First-principles data

CCHCHCCHCC adsorbed on Ru(10-15) by r2SCAN+rVV10//rev-vdW-DF2 (remark: the same calculation in rev-vdW-DF2 missed its lab check) => formation energy w.r.t. CH₄(g) + H₂(g) 6.88 eV
low-density amorphous InGaZnO₄ (5.53 g/cm³), Zn atom (bonded to 4 O at 1.94 to 2.00 Å), quenched sample no. 1, free of defects by HSE06 on r2SCAN geometries (remark: such values missed their lab check; a learned potential made the glass) => ⁶⁷Zn quadrupolar coupling constant C_Q 14.9 MHz
Hacac adsorbed on Al/Co-terminated CoAl(110), Hacac: acetylacetone (enol) by r2SCAN+rVV10//rev-vdW-DF2 (remark: the same calculation in rev-vdW-DF2 missed its lab check; the slab's lower magnetic state isn't used) => ΔE_ads (negative for stable adsorption) -1.89 eV, ΔE_f (vs. CH₄(g), H₂O(g), H₂(g)) 4.13 eV
zincblende ZnO with 16.7% Mg cation substitution, stress-free, Zn₄₀Mg₈O₄₈ SQS supercell, one configuration by r2SCAN+rVV10 (remark: not checked against measurements) => unit-cell parameter a 4.540 Å
Si(110) covered with hydrogen except at the reacting site, band of the Si-H stretch of SiH bonded to three Si (2 modes per cell) at the reacting site after the step Cl* + H* → HCl(g) (at two bonded surface atoms (Ge-Cl and Ge-H)), 1.3 nm² per periodic cell by rev-vdW-DF2 (remark: the product may have lower forms) => harmonic freq. (intensity-weighted avg.) 2064 cm-1
amorphous Si3N4 with 4.3 NH2 and 4.3 NH per nm², MoF6 adsorbed, 1.16 nm² cell by HSE06-D3(BJ)//r2SCAN+rVV10 (remark: not checked against measurements; one patch of a glass that a learned potential made; the slab has a lower form) => adsorption energy of the intact molecule, negative when bound -1.15 eV
gaseous IrO(OH)⁻, doublet, anion of: hydroxooxoiridium by ωB97X-D3(BJ) => harmonic frequency 1 of 6 (lowest to highest) 56 cm-1, harmonic frequency 2 of 6 (lowest to highest) 268 cm-1, harmonic frequency 3 of 6 (lowest to highest) 618 cm-1, harmonic frequency 4 of 6 (lowest to highest) 690 cm-1, harmonic frequency 5 of 6 (lowest to highest) 980 cm-1, harmonic frequency 6 of 6 (lowest to highest) 3823 cm-1
Ti(CH3NCH2)(N(CH3)2)Cl2 adsorbed on N/Ti-terminated TiN(100) by RPBE//rev-vdW-DF2 (remark: the same calculation in rev-vdW-DF2 missed its lab check) => ΔE_form, energy zero set by solid Ti and CH₄, NH₃, HCl and H₂ gases 0.89 eV
gas-phase reaction WCl6 + HF → WFCl5 + HCl by ωB97M-V//PBE0-D3(BJ) (remark: not checked against measurements; the barrier from the reactants' complex may be much higher) => ΔH‡ (298 K), one step, relative to separated reactants 77.7 kJ mol⁻¹, G_TS − ΣG(separated reactants) at 298 K and 1 bar, one step 116 kJ mol⁻¹, G_TS − ΣG(separated reactants) at 500 K and 1 bar, one step 142 kJ mol⁻¹, G_TS − ΣG(separated reactants) at 700 K and 1 bar, one step 168 kJ mol⁻¹
the gas-phase dissociative electron attachment e⁻ + Rh(hfac)(CO)2 → Rh(CO)2 + hfac⁻, hfac: hexafluoroacetylacetonato by B2GP-PLYP-D3(BJ)//ωB97X-D3(BJ) (remark: not checked against measurements) => thermochemical threshold E_th(0 K) 0.46 eV
fcc copper (111) surface beneath a thin melt-quenched layer of TiN, 43 atoms/nm² layer, averaged over 2 samples, 89 Å² surface cell by r2SCAN + Boltzmann transport (remark: this method missed its lab check; a learned potential made the layer; so thin a layer can crystallize, which makes the result depend on the cell) => diffusivity of surface scattering, 1 - p (0 if perfectly specular) 0.897, thickness-normalised excess resistivity Δρ·d for one surface of a thick film 10.47 μΩ cm nm
amorphous Al2O3 with 7.2 OH per nm², reaction [C3H4F3S]* + MoO2Cl2 → Cl* + [C3H4F3S]MoO2Cl at a full inhibitor layer of CF3C2H4SH (bound by CF3C2H4SH + OH* → C3H4SF3* + H2O; 2.7 per nm²), 1.11 nm² cell, gas at 10 Pa by transition-state theory on r2SCAN+rVV10 (remark: not checked against measurements; no saddle was found; one patch of a glass that a learned potential made; the products lie above the transition state; the slab has a lower form; with estimated vibrations) => lg of the reactive collision probability at the surface at 400 °C 0.0
zinc-blende SiGe, Mn(Si) defect, ordered alloy, total magnetic moment 2 μB for q = +1 and 3 μB for q = 0 by HISS (remark: may be a broken-symmetry spin state; such values missed their lab check) => vertical emission energy for recombination of a conduction band electron with the defect in charge state +1 1.04 eV, vertical optical transition energy for electron ionization at q = 0 1.27 eV, vertical photoluminescence energy for hole capture at charge 0 0.08 eV, vertical optical ionization energy, hole to the valence band, initial charge state +1 0.31 eV
amorphous SiO2 with 4.1 OH per nm², reaction O-H* + Hf(NMe2)4 → O-Hf(NMe2)3* + HNMe2 (Hf(NMe2)4 = tetrakis(dimethylamido)hafnium) at a full inhibitor layer of butyltrihydroxysilane (bound by Si(nBu)(OH)3 + H* → SiC4H11O2* + H2O; 2.8 per nm²), less one molecule per cell,, 1.45 nm² cell by optB88-vdW//r2SCAN+rVV10 (remark: not checked against measurements; one patch of a glass that a learned potential made; the slab has a lower form) => energy change of reaction from isolated reactants to adsorbed products -2.86 eV, ΔE, separated reactants → separated products -2.00 eV
amorphous In-Zn oxide (In:Zn = 1:2), In atom (bonded to 6 O at 2.11 to 2.36 Å), defect-free, quenched sample 1 by DFT (r2SCAN) (remark: such values missed their lab check, which had only other elements; a learned potential made the glass) => ¹¹⁵In NMR quadrupolar coupling parameter C_Q 269 MHz, EFG asymmetry parameter η 0.55
amorphous hydrogenated silicon carbide (a-SiC:H) containing 42 at.% hydrogen (Si₄₀C₄₄H₆₀ model), reaction Si-C + NH3 → Si-NH2 + H-C of one molecule with one Si-C bond, single typical site, bond length 1.88 Å, first shell of target Si: 4 C, of leaving C: 2 H and 2 Si, angles to the bond at C: 107°, 108°, 111° by PBE0-D3(BJ) on r2SCAN+rVV10 geometries (remark: the glass is a bond-switching model) => calculated E_g(Γ) before the molecule arrives 4.32 eV, calculated Γ-point band gap of the supercell in the pre-reaction complex 4.33 eV, calculated gamma-point energy gap of the simulation cell at the TS geometry 3.30 eV, calculated supercell band gap at Γ in the product state 4.38 eV
LiSr2Ge3 (Fmmm), r2SCAN structure, axes a < b < c by hybrid DFT (HSE06) => ballistic conductance per unit area across the (001) plane 0.0729 ×10¹⁵ S/m², ballistic conductance per unit area across the (100) plane 0.110 ×10¹⁵ S/m², ballistic conductance per unit area across the (010) plane 0.0559 ×10¹⁵ S/m², ballistic conductance per unit area across the (110) plane 0.0876 ×10¹⁵ S/m², ballistic conductance per unit area across the (101) plane 0.101 ×10¹⁵ S/m², ballistic conductance per unit area across the (011) plane 0.0688 ×10¹⁵ S/m²
second transition state in the aqueous cleavage of the Si-O bond of Si(CH(CH3)2)(OH)2-OSiH3 (a cluster model of a low-k film or a silane's monolayer) by water (helped by H3PO4), 3 further explicit waters, etchant at 1 mol/L, associative path; at this point: Si-O breaks and H transfer by B3LYP-D4/C-PCM => Si-O bond distance (bond to the leaving group) 2.022 Å, absolute value of the imaginary frequency 574 cm-1
wurtzite GaN (P63mc), Li on Ga's site, charge -2, no free-carrier scattering, 1e20 defects/cm³ by HSE06 (partly with r2SCAN force constants) + T-matrix and Boltzmann transport (remark: the same calculation in r2SCAN missed its lab check on dopants that give free carriers) => average mass-only phonon-defect scattering rate at 1 THz 0.033 ns⁻¹, average mass-only phonon-defect scattering rate at 1.5 THz 0.16 ns⁻¹, average mass-only phonon-defect scattering rate at 2 THz 0.49 ns⁻¹, average mass-only phonon-defect scattering rate at 3 THz 2.2 ns⁻¹, average mass-only phonon-defect scattering rate at 4 THz 6.6 ns⁻¹, average mass-only phonon-defect scattering rate at 6 THz 42 ns⁻¹
gas-phase reaction BCl2(NSi2H6) → BCl2 + NSi2H6, NSi2H6: disilylamido by ωB97M-V//PBE0-D3(BJ) (remark: not checked against measurements) => BDE_298 575.9 kJ mol⁻¹, Gibbs free energy of reaction at 298 K and 1 bar 514 kJ mol⁻¹, Gibbs free energy of reaction at 500 K and 1 bar 473 kJ mol⁻¹, Gibbs free energy of reaction at 700 K and 1 bar 433 kJ mol⁻¹
the gas-phase dissociation YH2(OH)⁻ → YH2 + OH⁻ by ωB97M-V//ωB97X-D3(BJ) (remark: not checked against measurements) => fragmentation energy at 0 K 4.49 eV
amorphous In-Zn oxide (In:Zn = 1:5), O atom (bonded to 4 Zn; 3.29 Å from the defect) at interstitial H (charge -1; as a hydroxyl; nearest metals In at 2.3 Å, Zn at 2.4 Å, Zn at 2.5 Å, Zn at 2.5 Å and Zn at 2.6 Å) by DFT (r2SCAN) (remark: such values missed their lab check; a learned potential made the glass; metals trap two of the electrons, and in HSE06 such forms are almost never as stable as charge +1; the sign means little, as η is near 1) => ¹⁷O QCC (C_Q) -1.06 MHz, EFG asymmetry parameter η 0.99
gas-phase dissociation SnCl3(NHtBu)⁺ → SnCl2(NHtBu)⁺ + Cl by ωB97M-V//ωB97X-D3(BJ) (remark: not checked against measurements; the ion is at best metastable) => fragmentation energy at 0 K 2.65 eV
wurtzite-structure AlN with 8.33% of its cation sites occupied by Gd, stress-free, Al₄₄Gd₄N₄₈ SQS supercell, one configuration by DFT-PBEsol (remark: the same calculation in r2SCAN+rVV10 missed its lab check) => k_t^2 8.9 %